Computed values

compound & symmetry & system & method & remark & result \\
\hline
excess Pd atom in non-crystalline Ta$_{39}$Al$_{14}$N$_{47}$ & - & seeded in the largest open-volume sites and relaxed, site-averaged & DFT-r2SCAN & a learned potential made the glass & Bader charge of Pd (at rest) -0.93 e; Bader volume of Pd (at rest) 20.1 Å³; magnetic moment of Pd (at rest) 0 μB; distance from Pd to its nearest atom (at rest) 2.22 Å \\
reaction NiCp2* → Ni(Cp)* + (Cp)* on Ni/Si-terminated NiSi(111) precovered with 2.6 H per nm² & - & supercell area of 1.54 nm² & rev-vdW-DF2 & this method missed its lab check on clean surfaces' barriers; DFT didn't follow the whole path; the clean surface's value is doubtful & energy of the transition state less that on the clean surface, both relative to the gas 0.56 eV \\
one chlorine atom introduced into the amorphous Ta$_{50}$N$_{32}$O$_{18}$ structure & - & avg. across cells & DFT-r2SCAN & not checked against measurements; a cell of the glass isn't fully settled; a most stable site has a host atom moved to another place, and a lower one may have been missed; a learned potential made the glass & zero-point correction to the solution energy at the most stable site (from Cl2 gas) 0.03 eV \\
CN$_4$Si$_2$ & Aea2 & Pb$_{\mathrm{C}}$ & DFT-HSE06 & a further charge may be stable & highest stable charge 1 e \\
luzonite Ga$_{0.75}$Al$_{0.25}$As & - & C$_{\mathrm{Ga}}$, chemically ordered alloy & DD-RSH-CAM & this method missed its lab check on levels & zero phonon line (hole capture at charge 0) 1.19 eV; relaxation energy (hole capture at charge 0) 0.16 eV; mean phonon energy (hole capture at charge 0) 30 meV; lower bound on the Huang Rhys factor (hole capture at charge 0) 5.3; classical barrier to nonradiative capture (hole capture at charge 0) 1.62 eV; emission peak if radiative (hole capture at charge 0) 1.02 eV \\
MgO & - & Na$_{\mathrm{Mg}}$–Li$_{\mathrm{Mg}}$ complex, charge -1, spin 1/2, about Cs symmetry, nucleus: Mg with 6 O at 2.03 to 2.14 Å, 2.03 Å from the atom with the most spin & DD-PBE0 on HSE06 geometries & HSE06, which gave the structure, may spread the hole too far & quadrupole coupling eQVzz/h of ²⁵Mg 1.84 MHz; net spin on the atom (in its Voronoi cell) -0.003 electrons \\
one Sb adatom at the A step of Rh(111), the step with a square microfacet & - & - & transition-state theory on RPBE with PBEsol's prefactor & the same calculation in r2SCAN+rVV10 missed its lab check on barriers & rate per path of hopping on the terrace (25 °C) 6.3e+08 s⁻¹; rate per path of hopping on the terrace (100 °C) 3.2e+09 s⁻¹; rate per path of hopping on the terrace (250 °C) 2e+10 s⁻¹; rate per path of hopping on the terrace (400 °C) 5.6e+10 s⁻¹ \\
GaN & - & Zn$_{\mathrm{Ga}}$–Zn$_{\mathrm{Ga}}$ complex, charge -1, spin 1/2, about Cs symmetry, nucleus: Ga with 4 N at 1.92 to 1.96 Å, 3.69 Å from the atom with the most spin, mean of 2 alike & r2SCAN on HSE06 geometries & - & quadrupole coupling eQVzz/h of ⁶⁹Ga -8.71 MHz; net spin on the atom (in its Voronoi cell) -0.002 electrons \\
In-Ga-Zn oxide (amorphous, 1:4:1 metal atomic ratio) & - & Zn atom (bonded to 4 O; 3.76 Å from the defect) at an O vacancy holding one H (charge -1; as H on metal; the missing O was bonded to 1 In, 1 Ga and 1 Zn; nearest metals Ga at 1.5 Å, In at 1.8 Å, Zn at 2.3 Å, In at 3.4 Å and Ga at 3.6 Å) & HSE06 on r2SCAN geometries & such values missed their lab check; a learned potential made the glass; metals trap two of the electrons, and in HSE06 such forms are almost never as stable as charge +1; the sign means little, as η is near 1 & quadrupole coupling C_Q of ⁶⁷Zn 21.8 MHz \\
Ga-site vacancy close to the HfO$_2$/GaAs(110) interface & - & 3.3 Å toward the GaAs interior from interface 2, at the lower (110) face of GaAs against HfO$_2$, 4 As neighbour shell & HISS & one site in one model; shallow levels aren't counted; the defect moves or rebonds away from this site & stable charge with the Fermi level at the VBM of GaAs 3 e; stable charge with the Fermi level at the CBM of GaAs -3 e \\
first transition state in the aqueous cleavage of the Si-H bond of Si(SiH3)3-H (a cluster model of silicon) by OH⁻ & - & 4 further explicit waters, etchant at 1 mol/L, associative path; at this point: Si-O forms & B3LYP-D4/C-PCM & - & Si-H distance (bond to the leaving group) 1.550 Å; magnitude of the imaginary frequency 110 cm-1; Si-O distance (forming bond) 2.259 Å; angle between the forming bond and the bond to the leaving group 178 degrees \\
monoclinic O$_2$Zr & P2$_1$/c & Sr$_{\mathrm{Zr}}$–Cl$_{\mathrm{O}}$ complex, charge +3, on the O site with 3 Zr at 2.05 to 2.16 Å, atom: Cl with 4 O at 1.71 to 2.11 Å, 3 Zr at 2.55 to 3.11 Å and 1 Sr at 3.09 Å, part of the defect & r2SCAN ΔSCF & such values missed their lab check, which had only other elements & core-level Cl 2p binding-energy shift (relative to Cl on O's site at charge +1) 4.22 eV; initial-state part of the Cl 2p shift (relative to Cl on O's site at charge +1) 4.90 eV; final-state (screening) part of the Cl 2p shift (relative to Cl on O's site at charge +1) -0.68 eV \\